Compound & System & Method & Remark & Luminescence band maximum for radiative capture of an electron by the defect with charge +3 [eV] \\
\hline
m-HfO₂ & Mnᵢ & r2SCAN with HSE06 band edges & a lower state may be missing; an unsure finite-size correction; such peaks were too low in GaN & 2.46 \\